Computed values

Hf₂TaNb₅S₁₂ (P1); DFT-LDA (remark: doubtful: it includes the strain energy of another functional's geometry); formation energy -1.24 eV/atom